formula  space group  system  functional  result
CoWF6  R-3  on the lattice of CoCrF6  DFT-HSE06  maximum local spin moment 2.747 μ_B
Mo4AlGeC2  P-6m2, no. 187  +2.4% equibiaxial strain in (10-10)  DFT-r2SCAN  c lattice constant 13.31 Å; crystallographic density Dx 7.720 g cm⁻³; mean NN distance 2.270 Å; shortest Mo nearest-neighbour distance 2.096 Å; longest center-to-vertex distance in the Mo coordination polyhedron 2.152 Å; strain perpendicular to the (10-10) plane -1.975 %